First-principles data

Within PBEsol, vacancy-ordered double perovskite cesium chlorostannate is found to have a bulk modulus of 11 GPa. trigonal WSiC₂ in P3m1 was studied in PBEsol, where its bulk modulus equals 235 GPa. tetragonal ordered YCd₀.₅Hg₀.₅ in P4/mmm was studied in PET-OMAD-S (machine-learned potential), where its bulk modulus equals 63 GPa. Within PET-OMAD-S (machine-learned potential), tetragonal CuRuTi₂ in P4mm is found to have a bulk modulus of 158 GPa. tetragonal AlLiGe in P4/nmm was studied in PET-OMat-S (machine-learned potential), where its bulk modulus equals 40 GPa. Within PET-MAD-S 1.6 (machine-learned potential), cubic Mo₂TaTi in Fm3̄m is found to have a bulk modulus of 173 GPa. trigonal ordered InAs₀.₇₅Sb₀.₂₅ in P3m1 was studied in PET-OMAD-S (machine-learned potential), where its bulk modulus equals 49 GPa. cubic Sr₄SeO₃ in Pm3̄m was studied in PET-OMAD-S (machine-learned potential), where its bulk modulus equals 64 GPa.